First-principles data

When the (100) surface of InBi [P4/nmm] (ending in InBi over InBi) is calculated with r2SCAN+rVV10, the surface formation energy is 0.62 J/m^2. We ran DFT-r2SCAN on an alpha-dizirconium oxide phosphate(101̄) slab (outermost layer ZrO₃, subsurface O) and found that its surface formation energy is 0.55 J/m^2. We ran r2SCAN+rVV10 on the (31-1) surface of Cs2Li3I5 [C2/m] (ending in Li over Cs) and found that its surface formation energy is 0.17 J/m^2. When the (110) surface of CuHg2InS4 [Pmn21] (ending in CuS over HgS) is calculated with DFT-r2SCAN, the surface formation energy is 0.23 J/m^2.